First-principles data

## AlInN₂ [P3m1], P = 1.5 GPa
GW (G0W0@PBE) results
calculated band gap: 1.76 eV
observed: Al0.5In0.5N (alloy, wurtzite, P63mc): optical gap 2.56 eV (film, sputtered on sapphire, degenerate n-type 10^20-10^21 cm-3, Burstein-Moss shifted)

## C₅Si₄Sn [P3m1]
PET-MAD-S 1.6 (machine-learned potential) results
bulk modulus: 196 GPa

## MoO₈V₃ [C2/m]
DFT-r2SCAN results
density of states within about 0.4 eV of the Fermi level: 0.409 states/eV per atom
spin polarisation near the Fermi level: 94.21 %
largest spin moment on one atom: 1.206 μB

## AlGaN₂ [P3m1]
PBEsol+D3 results
hole mass (harmonic mean over directions): 0.606 m_e

## HfO₆Pb₂Ti [I4/m]
DFT-PBE results
volume: 13.3 Å³/atom

## SbScSe₂Te [R3m]
DFT-r2SCAN results
remark: doubtful: it includes the strain energy of another functional's geometry
formation energy: -0.90 eV/atom

## MnSe [P6₃/mmc]
PET-OMat-S (machine-learned potential) results
remark: without LO-TO splitting
highest zone-center phonon: 187 cm-1

## Ga₄Se₇Sn [Pc]
HSE06@PBE results
calculated band gap: 2.45 eV
observed: band gap 2.55 eV (monoclinic, single crystal)

## SiCl3 [C2/m], +6.75% shear strain between [010] and [100]
DFT (LDA) results
energy relative to the unstrained cell: 2.976 meV/atom
shear stress: 0.554 GPa

## KMgAs [P4/nmm], +3% biaxial strain in the (100) plane, other dimensions held
HSE06@PBE results
calculated band gap: 1.47 eV

## GeMg₂O₆Si [R3], ε_biax = +1.5% in the (0001) plane, all other strains zero
DFT (LDA) results
energy relative to the unstrained cell: 6.591 meV/atom
mean in-plane stress, positive in tension: 8.081 GPa

## Li2LaIn [Fm-3m]
DFT-PBE results
elastic constant C44: 26.60 GPa
Poisson's ratio (Hill average): 0.220
longitudinal speed of sound in a polycrystal: 3.890 km/s
transverse speed of sound in a polycrystal: 2.330 km/s
elastic Debye temperature: 271.4 K